Calculated properties

## gaseous W(vtms)(CO)4⁺, doublet, rearranged, cation of: tetracarbonyl(vinyltrimethylsilane)tungsten
ωB97X-D3(BJ) results
W partial atomic charge (Hirshfeld): 0.22 e
Hirshfeld spin population on the W atom: 0.59